Computed values

We ran PBE+D3 on the BaGeF6(11-20) surface (space group R-3m, No. 166) (7.5 Å film) and found that its conduction band minimum below the vacuum level is 3.49 eV.
We ran SevenNet-0 (machine-learned potential) on a platinum dopant on a copper site (PtCu) in MgCuAs (space group P4/nmm, No. 129) (1 in 8) and found that its substitution energy is -0.53 eV.